Simulation summary

r2SCAN with HSE06 band edges run on Rh–AlGaAs2(001) interface (remark: this method failed a lab check: a barrier's change between two contacts on one III–V crystal; this method failed a lab check: a barrier's change between two nitrides or other such compounds on Si or Ge) finished: Ec − EF at the interface = 1.09 eV, EF − Ev at the interface = 0.65 eV